| Crystal | System | Functional | Remark | Isotropic ⁶⁹Ga hyperfine coupling a [MHz] | Axial ⁶⁹Ga hyperfine coupling b (A∥ = a + 2b) [MHz] |
|---|---|---|---|---|---|
| wurtzite gallium mononitride | Ca$_\text{Ga}$–Cd$_\text{Ga}$ complex, charge +1, spin 3/2, about C1 symmetry, nucleus: Ga with 4 N at 1.92 to 1.96 Å, 1.96 Å from the atom with the most spin, the higher in isotropic coupling's size of 2 such | DD-PBE0 on HSE06 geometries | a state with opposed spins is lower; the ground state is unsure; the isotropic part lacks core polarization | -32.4 | 0.73 |